Calculated properties

[rev-vdW-DF2] the reaction CCHCH2CCCH2CH2CO* → CCHCHCCCH2CH2CO* + H* on Ir(211) (remark: this method missed its lab check): activation energy from the adsorbed reactant = 0.67 eV
[transition-state theory on optB88-vdW//r2SCAN+rVV10] Si(110) at 1 ML H coverage (one H on every top-layer Si), Si2H6 adsorbed, in-plane cell area 1.25 nm² (remark: not checked against measurements): log10 of the rate coefficient for molecular desorption in s⁻¹ at 150 °C = 12.0, log10 of the rate coefficient for molecular desorption in s⁻¹ at 250 °C = 12.6, log10 of the rate coefficient for molecular desorption in s⁻¹ at 350 °C = 12.9, log10 of the rate coefficient for molecular desorption in s⁻¹ at 450 °C = 13.1
[B2GP-PLYP-D3(BJ)//ωB97X-D3(BJ)] gaseous TiClBr⁻, quartet, anion of: bromochlorotitanium (remark: a ground state's spin is unsure; the ion may have a lower form): electronic energy of the doublet relative to the quartet = 0.08 eV
[r2SCAN+rVV10] clean W(110), surface W atom (bonded to 10 W, and to O of the adsorbate; 0.1 Å above the adsorbate-free surface's top heavy atom; one of 3 alike) beside intact adsorbed acetic acid, adsorbate coverage of 0.88 per nm² (remark: at best metastable, as a reacted form is lower): length of the shortest tungsten–tungsten bond = 2.68 angstrom, longest W–W bond = 3.20 angstrom, surface–adsorbate W–O bond length = 2.21 angstrom
[RPBE//rev-vdW-DF2] the reaction C2H5* → C2H4* + H* on Ru(10-15): activation energy from the adsorbed reactant = 0.12 eV
[rev-vdW-DF2] PF2O adsorbed on Rh(211): shortest O–Rh bond length between adsorbate and surface = 2.19 angstrom, shortest P–Rh bond length between adsorbate and surface = 2.24 angstrom, length of the O–P bond in the adsorbed state = 1.59 angstrom, length of the P–F bond in the adsorbed state = 1.59 angstrom
[DD-PBE0 on HSE06 geometries] InGaZnO4 (indium gallium zinc oxide) [P2/m], F in an interstitial position paired with H in an interstitial position, Ga and Zn ordered in rows, charge +1, spin 1/2, about C1 symmetry, nucleus: In with 6 O at 2.15 to 2.26 Å, 3.16 Å from the atom with the most spin (remark: a lower, rearranged state exists): ¹¹⁵In nuclear quadrupole coupling constant = 206 MHz, Voronoi spin population of the atom = -0.001 electrons
[PBEsol ΔSCF on r2SCAN+rVV10 geometries] (111) surface of TiN with a full oxygen overlayer where the next nitrogen layer would lie and hydrogen on every third oxygen atom, N atom (bonded to 2 H, and to Ti of the surface) of intact adsorbed NH2, adsorbate coverage of 1.08 per nm² (remark: its lab check passed, but had no case like this; an idealized termination; at best metastable, as a reacted form is lower; a bond of the surface opens; the hole is probably overscreened in this small cell): N 1s core-electron binding energy (CEBE) from E_F on a scale anchored to one measured line = 398.82 eV, binding energy offset of the nitrogen 1s photoemission peak from the substrate's own peak = 1.38 eV
[PBEsol on r2SCAN geometries] amorphous Al2O3 sandwiched between TiN(001) electrodes with 5.2 additional O atoms/nm², model's 2 O atoms bonded to three Al and one Ti in the amorphous Al2O3 in a stack (remark: atoms' shifts narrowly missed their lab check; one small model of the interface; the stack has a lower, rebuilt form; the shift's zero is unsure by a few tenths of an eV): average initial-state O 1s core-level shift relative to the mean line in amorphous Al2O3 3 to 5.5 Å from the metal = 0.64 eV, O 1s ΔBE (initial state, min) vs. the a-Al2O3 average at 3–5.5 Å from the metal = 0.51 eV, maximum initial-state ΔE_B(O 1s) relative to the mean E_B at 3–5.5 Å from the metal in amorphous Al2O3 = 0.77 eV
[RPBE//rev-vdW-DF2] bond scission of adsorbed CH3C(CH3)OH that gives CH3C(CH3)O* and H* on molybdenum (110) (remark: not checked against measurements): reaction energy with each species adsorbed separately = -1.31 eV
[BEEF-vdW on rev-vdW-DF2 geometries] bare Au(111), ordered monolayer of the thiol C11H25NS (R-SH → RS* + ½ H2, R = 11-aminoundecyl), 5.49 molecules per nm², 2 per cell (remark: not checked against measurements; without the metal adatoms that real thiolates bind; without the herringbone reconstruction): per-molecule reaction energy ΔE_r (from the uncoated surface and gaseous reactant, ΔE_r < 0 favorable) = -0.55 eV
[r2SCAN+rVV10//rev-vdW-DF2] reaction Ti(CH3CH(CH3)O)4* → Ti(CH3CH(CH3)O)3(CH3C(CH3)O)* + H* on Si-terminated C54-TiSi2(111) (remark: this method puts whole depositions too far uphill): reaction energy with each species adsorbed separately = 0.63 eV
[ωB97M-V//ωB97X-D3(BJ)] gaseous (SiF3)2O, name: hexafluorodisiloxane: energy change of the cation on relaxation from the neutral geometry = -1.22 eV
[r2SCAN+rVV10 on rescaled rev-vdW-DF2 geometries] substitutional As at a top-layer Si site of the Si-terminated CoSi2(111) surface (remark: the same calculation in rev-vdW-DF2 missed its lab check on pure metals; the thin clean slab is slightly more stable with its upper planes slid): ΔE_sub (As from AsH3(g) − 3/2 H2(g), Si to Si(s)) = -1.28 eV, E_segr from a like site at 6.1 Å depth to this site (negative if exothermic) = -1.39 eV
[ωB97M-V//PBE0-D3(BJ)] gas-phase reaction Ge(NMe2)4 + NH3 → Ge(NH2)(NMe2)3 + HNMe2 (remark: not checked against measurements; the barrier from the reactants' complex may be much higher): enthalpy of activation at 298 K (one step, relative to separated reactants) = 123.5 kJ/mol, ΔG^‡ at 298 K, 1 bar for one step, referenced to isolated reactants = 168 kJ/mol, ΔG^‡ at 500 K, 1 bar for one step, referenced to isolated reactants = 198 kJ/mol, ΔG^‡ at 700 K, 1 bar for one step, referenced to isolated reactants = 227 kJ/mol
[transition-state theory on ωB97M-V//r2SCAN+rVV10] otherwise H-covered GaN(0001)-(2×2) N-adatom surface, reaction NH2* + H* → NH3(g) (recombinative desorption) at an adatom and the nearest rest atom (N-H and Ga-NH2), in-plane supercell area 1.05 nm² (remark: r2SCAN+rVV10 missed its lab check on barriers; the products lie above the transition state): common logarithm of the reaction rate constant over the barrier (s⁻¹) at T = 700 °C = 2.0, common logarithm of the reaction rate constant over the barrier (s⁻¹) at T = 900 °C = 3.8, common logarithm of the reaction rate constant over the barrier (s⁻¹) at T = 1100 °C = 5.0
[r2SCAN-D4/SMD//B3LYP-D4] Si–O scission by OH⁻(aq) at the SiF2-O linkage of the ring cluster SiF2O(SiH2O) representing strained SiO2, 3 added explicit waters, c(etchant) = 1 mol/L, along the associative path (remark: this method missed its lab check): G(reactant complex) − G(separated reactants) at 25 °C = 33.0 kJ/mol, Gibbs free energy of the intermediate (adduct) relative to the separated reactants at 25 °C = -119.9 kJ/mol, Gibbs energy of the Si–O cleavage transition state (TS2) at 25 °C measured from the reactants at infinite separation = -116.4 kJ/mol, Gibbs free energy of the product complex relative to the separated reactants at 25 °C = -178.0 kJ/mol
[B2GP-PLYP-D3(BJ)//ωB97X-D3(BJ)] loss of H⁻ from SiH3Cl on gas-phase electron attachment to leave neutral SiH2Cl (remark: not checked against measurements): 0 K thermochemical threshold energy = 3.30 eV
[B2GP-PLYP-D3(BJ)//ωB97X-D3(BJ)] gas-phase dissociation RhCp(CO)(PMe3) → RhCp(CO) + PMe3 (remark: not checked against measurements; a ground state's spin is unsure): bond dissociation energy at 0 K = 2.90 eV
[ωB97M-V/C-PCM//B3LYP-D4] Ge–Si bond cleavage in Ge(SiH3)(OH)2-SiH3 (SiGe cluster model) by two HF molecules in aqueous solution, 3 additional explicit water molecules, 1 M preassociated etchant, direct pathway without adduct formation (remark: this method missed its lab check; in ωB97M-V/SMD it lies below a neighboring minimum, so is no barrier from that side): Gibbs free energy of TS2 (2 H transfers) relative to the separated reactants at 25 °C = 153.4 kJ/mol
[LDA on r2SCAN+rVV10 geometries] freestanding (110)-oriented HfO2 thin film 8 cation layers thick, cut from the ferroelectric orthorhombic Pca2_1 phase, polar c axis, 2×1 supercell, clean surfaces (remark: not checked against measurements): surface energy per unit area (mean of both faces) = 1.9 J/m^2, energy with respect to the bulk monoclinic (P21/c) phase = 582.0 meV per cation, polymorph energy of the bulk from which the slab was cut, measured from the monoclinic (P21/c) bulk = 48.6 meV per cation, absolute vacuum-level difference between the two surfaces = 0.01 eV
[r2SCAN+rVV10] F-covered Cu(110) at a coverage of 1.4 F atoms/nm², starting from the clean surface, 0.72 nm² slab cell: avg. Bader partial charge, added F on 2 Cu = -0.72 e, mean length of the F-Cu bonds formed by added F with Cu coordination number 2 = 1.929 angstrom
[one-shot HSE06 on r2SCAN+rVV10 orbitals and geometries] substrate-free ZrO2 film 8 cation layers thick, cut parallel to the (011) plane of the monoclinic P21/c crystal, uncovered surfaces (remark: not checked against measurements; the k-mesh can miss a band edge): electron affinity (EA) based on the bulk conduction band edge, averaged over the top and bottom surfaces = 1.71 eV
[r2SCAN-D4//ωB97X-D3(BJ)] gaseous RuF6, name: ruthenium hexafluoride (remark: not checked against measurements): vertical electron affinity = 5.66 eV, EA (adiabatic) = 6.12 eV, anion vertical electron detachment energy (VEDE) = 6.14 eV
[PBE0-D3(BJ) on r2SCAN+rVV10 geometries] a-SiN:H with 20 at.% H (Si44N62H26 model), reaction Si-N + NH3 → Si-NH2 + H-N of one molecule with one Si-N bond, one representative bond, d(Si–N) = 1.71 Å, forming ∠Si–N–Si = 111° and 131°, attacked Si bound to 4 N, leaving N to 3 Si (remark: the glass is a bond-switching model; the attacked bond doesn't fully break): computed supercell bandgap at the Γ point in the transition state = 6.03 eV, computed cell bandgap at the Γ point after the reaction = 5.90 eV
[r2SCAN+rVV10] parallel-plate capacitor of wurtzite-type Al0.67Sc0.33N(0001) with both Al(111) plates grounded, 8 cation planes thick, ordered alloy with zigzag chains of the rarer cation, fcc Al strained to fit the film, abrupt single-domain model, with 1/3 F added for each outermost cation at its top interface, polarized toward the top interface (remark: not checked against measurements; an electrode reconstructed): out-of-plane electric field E_film (negative if opposed to the polarization P) = -0.4 MV/cm
[PBEsol (partly with r2SCAN force constants) + T-matrix and Boltzmann transport] α-Al2O3 [R-3c], Mn on Al's site, charge +1, 3 unpaired electrons, no free-carrier scattering, 1e20 defects/cm³, 300 K, relaxation-time approximation (remark: the same calculation in r2SCAN missed its lab check on dopants that give free carriers; the defect's scattering is probably a little low; leaves out scattering by the defect's spin or reorientation): upper cutoff frequency for 50% of the cumulative phonon thermal conductivity = 4.6 THz, mean free path below which phonons carry 50% of the heat = 50 nm
[r2SCAN-D4/SMD//B3LYP-D4 with no outer waters and a literature proton hydration energy] ionization equilibrium MoO2(H3SiO4)(OH)(H2O)2 ⇄ H⁺ + MoO3(H3SiO4)⁻ + 2 H2O in aqueous medium, ligand, in any protonation state: silicate (remark: the same calculation in ωB97M-V/SMD missed its lab check; the method's mean absolute error on like measurements is 4.0 log units): negative base-10 logarithm of the acid dissociation constant at 25 °C = -1.9
[LAK on r2SCAN geometries] 3C-SiC (F-43m) with P on 3.7% of the Si sites (1.8×10²¹ cm⁻³), periodic array of neutral dopants, at the undoped r2SCAN lattice, no spin-orbit coupling (remark: the same calculation in HSE06 missed its lab check): computed band-gap change ΔE_g for jellium electron doping of the pure host to the same carrier concentration = -0.060 eV, electron effective mass from the plasma frequency (undoped host in jellium, same n) = 0.385 m_e, unscreened ħω_p (undoped host, same electron count, jellium background) = 2.53 eV
[r²SCAN] 3C-SiC [F-43m], Zn on Si's site (remark: this charge state isn't settled): Zn–C nearest-neighbour bond length for charge 0 = 1.99 angstrom, displacement of Zn from the lattice site in charge state 0 = 0.05 angstrom
[r2SCAN on r2SCAN+rVV10 geometries] NiAl(110) (clean surface), surface Al atom (bonded to 6 Ni and 3 Al, and to F and C of the adsorbate; 0.1 Å above the adsorbate-free surface's top heavy atom) beside reacted hexafluorobutadiene (split into 2 × F (on Al) and C4F4 (on Al and Ni)), adsorbate coverage of 1.08 per nm² (remark: other products may be lower): ground-state Bader charge of Al = 1.96 e, Bader charge on Al in the core-hole state, including the charge of the hole = 0.80 e
[RPBE on rev-vdW-DF2 geometries] one Sc atom on free-standing monolayer 1H-NbS2 with two S vacancies, one in each face and as close as they can be (remark: the same calculation in r2SCAN+rVV10 missed its lab check): saddle-point energy for permeation relative to the free atom = -3.63 eV, energy at the through-sheet saddle point with respect to an adatom on the defect-free sheet = 2.52 eV